We ran LDA on rescaled PBEsol geometries on the step along [1-210] (that of faces tilted towards (10-10)) on the (10-11) surface of Co (P63/mmc) (unreconstructed, terrace ending in a close pair of planes, one layer high, from the vicinal (20-21) surface with terraces 8.0 Å wide, lowest-energy edge termination in PBEsol, whose least coordinated atom is Co with 8 neighbours) (remark: the same calculation in r2SCAN+rVV10 missed its lab check; depends on the convention for the terraces' area, here their perpendicular projection) and found that its step formation energy per period is 122 meV and its step formation energy per length is 50.2 meV/Å.